RbSb2O5F [I41md], temperature: 1200 | PET-MAD, by classical dynamics at 300 K | linear thermal expansivity at room temperature by molecular dynamics using a universal machine-learned force field 9.0 ppm/°C
NpCoB4 [Pbam, orthorhombic], temperature: 1600 | PET-OMat, by classical dynamics at 300 K | linear thermal expansivity at room temperature by molecular dynamics using a universal machine-learned force field 9.6 ppm/°C
La2Cr3O12 [C222, orthorhombic], temperature: 1200 | PET-MAD, by classical dynamics at 300 K | linear thermal expansivity at room temperature by molecular dynamics using a universal machine-learned force field 2.8 ppm/°C
TlNbWO6 [Ima2, orthorhombic], temperature: 1200 | PET-MAD, by classical dynamics at 300 K | linear thermal expansivity at room temperature by molecular dynamics using a universal machine-learned force field 2.3 ppm/°C
Hf3Ti2Si3 [P63/mcm, hexagonal], temperature: 1200 | PET-MAD, by classical dynamics at 300 K | linear thermal expansivity at room temperature by molecular dynamics using a universal machine-learned force field 8.1 ppm/°C
MnMo2O7 [R-3, rhombohedral], temperature: 800 | PET-OMat, by classical dynamics at 300 K | linear thermal expansivity at room temperature by molecular dynamics using a universal machine-learned force field 1.9 ppm/°C
V2O5 [C2, monoclinic], temperature: 800 | PET-MAD, by classical dynamics at 300 K | linear thermal expansivity at room temperature by molecular dynamics using a universal machine-learned force field 9.9 ppm/°C
NbNi2Be3 [P6/mmm, hexagonal], temperature: 1600 | PET-MAD, by classical dynamics at 300 K | linear thermal expansivity at room temperature by molecular dynamics using a universal machine-learned force field 10.6 ppm/°C